LDA run on TiN on 2.9 nm HfO2 and 0.4 nm SiO2, cap plane with 1 Al and 1 Y, contact plane with 2 Pt finished: transistor threshold voltage VTH = 0.903 V, log₁₀ of the gate current density Jg = -13.3 A/cm², number of channel carriers per unit area = 0.000319 10¹²/cm², gate effective work function = 5.11 eV, interfacial separation energy = 7.60 J/m^2